{"compound": "gallium monoarsenide", "system": "substitutional gold impurity at the gallium site, charge +1, spin 3/2, about C3v symmetry, nucleus: As with 4 Ga at 2.45 to 2.46 Å, 6.19 Å from the atom with the most spin, mean of 6 alike", "method": "HSE06", "remark": "the ground state is unsure; the isotropic part lacks core polarization; in a test radical the isotropic part was over 25% off the all-electron value", "⁷⁵As A-tensor principal value closest to zero [MHz]": -1.64, "intermediate-magnitude principal value of the ⁷⁵As hyperfine tensor [MHz]": -2.09, "⁷⁵As hyperfine principal component Azz (largest in magnitude) [MHz]": 16.0}